Simulation summary

Compound  System  Functional  Nearest-neighbour distance d$_{NN}$ of Rh (neighbour: O), charge -1 [Å]  Δr(Rh) from the lattice site, q = -1 [Å]  Nearest-neighbour distance d$_{NN}$ of Rh (neighbour: O), charge -2 [Å]  Δr(Rh) from the lattice site, q = -2 [Å]  Nearest-neighbour distance d$_{NN}$ of Rh (neighbour: O), charge -3 [Å]  Δr(Rh) from the lattice site, q = -3 [Å]
hafnon (hafnium silicate)  Rh incorporated on the Si sublattice (Rh$_{\mathrm{Si}}$)  HSE  1.87  0.29  1.91  0.58  1.97  0.75